{"formula": "6H-SiC(000-1)–GdB6 interface", "xc": "r2SCAN with HSE06 band edges", "remark": "this method failed its lab check; 4f levels left out", "electron Schottky barrier [eV]": 2.63, "hole Schottky barrier [eV]": 0.28}
{"formula": "CaSnO3/SrTiO3 heterojunction on a (001) SrTiO3 substrate", "xc": "a dielectric-dependent hybrid+SOC", "remark": "this method failed a lab check: barrier for electrons", "ΔE_c (SrTiO3 relative to CaSnO3) [eV]": -0.633}